DFT results

1. tetragonal MnBaAs (P4/nmm, tetragonal): BEEF-vdW ΔH_f -0.54 eV/atom
2. rhombohedral Sn7Se5Te2 (R-3m, rhombohedral): DFT (PBEsol) ΔH_f -0.40 eV/atom
3. rhombohedral ZnPb3STe3 (R3m, rhombohedral): MS2 (remark: doubtful: it includes the strain energy of another functional's geometry) ΔH_f -0.32 eV/atom
4. Zn5STe4 (I-4): r2SCAN meta-GGA ΔH_f -0.63 eV/atom
5. AgAlTe2O8 (C2/m): DFT-LDA (remark: doubtful: it includes the strain energy of another functional's geometry) ΔH_f -1.38 eV/atom
6. hexagonal Ag3Ni2La (P6/mmm, hexagonal): SevenNet-l3i5 (machine-learned potential) ΔH_f -0.10 eV/atom
7. Ti3Cu2Al (P4/mmm): PET-OMat-S (machine-learned potential) ΔH_f -0.18 eV/atom
8. tetragonal CrAsSiO (P4/nmm, tetragonal): HSE06 hybrid DFT ΔH_f -0.73 eV/atom
9. ScPt5Si (P4/mmm): PET-MAD-S 1.6 (machine-learned potential) ΔH_f -0.98 eV/atom
10. AgSnSb (F-43m): r2SCAN meta-GGA ΔH_f 0.13 eV/atom
11. trigonal ZnMg5S2Te4 (P3m1, trigonal): r2SCAN+SOC ΔH_f -1.11 eV/atom
12. NaGeSb (P3m1): DFT-LDA ΔH_f -0.17 eV/atom
13. orthorhombic ScBa2AsS3O3 (Fmm2, orthorhombic): rVV10 (remark: doubtful: it includes the strain energy of another functional's geometry) ΔH_f -1.90 eV/atom
14. tetragonal SrSiN2 (I-42d, tetragonal): PET-OMat-S+D3(BJ) (machine-learned potential) ΔH_f -1.34 eV/atom
15. Y3InO (Pm-3m): MS2 (remark: doubtful: it includes the strain energy of another functional's geometry) ΔH_f -1.52 eV/atom
16. tetragonal RuMoTi2 (P4/mmm, tetragonal): rev-vdW-DF2 ΔH_f -0.42 eV/atom
17. tetragonal GaRhNa (P4/nmm, tetragonal): MACE-MPA-0 (machine-learned potential) ΔH_f -0.37 eV/atom
18. tetragonal In3AsSb2 (P-4m2, tetragonal): PET-OMAD-S (machine-learned potential) ΔH_f -0.10 eV/atom
19. CaAgInSi2 (I-4m2): RPA@r2SCAN ΔH_f -0.11 eV/atom
20. AuNiS2 (R-3m): r2SCAN meta-GGA ΔH_f -0.32 eV/atom
21. Sc2HfC2 (Immm): AM05 ΔH_f -0.57 eV/atom
22. cubic NbScCa2O6 (Fm-3m, cubic): r2SCAN meta-GGA ΔH_f -3.33 eV/atom
23. orthorhombic CsPbCl3 (cesium lead chloride) (Cmcm, orthorhombic): r2SCAN+SOC ΔH_f -1.71 eV/atom
24. monoclinic ZnAg2SiS2Se2 (C2, monoclinic): r2SCAN meta-GGA ΔH_f -0.52 eV/atom
25. hexagonal GaNbZrC (P-6m2, hexagonal): r2SCAN+SOC ΔH_f -0.75 eV/atom
26. tetragonal ordered Ga0.8Al0.2Sb (I-4, tetragonal): HSE06 hybrid DFT ΔH_f -0.26 eV/atom
27. tetragonal Au2IrMg3 (P4/mmm, tetragonal): BEEF-vdW ΔH_f -0.50 eV/atom
28. trigonal Al2LaCaSi2 (P-3m1, trigonal): TM ΔH_f -0.53 eV/atom
29. MoNiAl (P-6m2): SCAN+rVV10 ΔH_f -0.13 eV/atom
30. orthorhombic Ti2LaKO6 (Imm2, orthorhombic): HSE06 hybrid DFT ΔH_f -3.19 eV/atom
31. trigonal Cu2ScLaO4 (P-3m1, trigonal): r2SCAN+rVV10 (remark: doubtful: it includes the strain energy of another functional's geometry) ΔH_f -2.46 eV/atom
32. hexagonal Zn2Hf (P6/mmm, hexagonal): HSE06 hybrid DFT (remark: doubtful: it includes the strain energy of another functional's geometry) ΔH_f -0.22 eV/atom